Calculated properties

1. cubic Tm2CO in No. 227: r2SCAN meta-GGA atomic volume 14.3 Å³ per atom